Simulation summary

formula & system & method & remark & Marcus electron-capture barrier, q = -1 [eV] \\
\hline
m-hafnia & F-H pair (F_i–H_i), total magnetization (μB): 1 for q = -1, 0 for q = -2, metastable minimum for q = -1 & r2SCAN meta-GGA & one charge is never the lowest (negative U); the pair isn't bound at some charges; such barriers missed their lab check, and real ones can be far lower & 0.09 \\